First-principles data

| Compound | Space group | Theory | Calculated band gap [eV] |
|---|---|---|---|
| ordered Cs0.25Rb0.25K0.5NbO3 | I4/mmm, No. 139 | BLYP | 1.40 |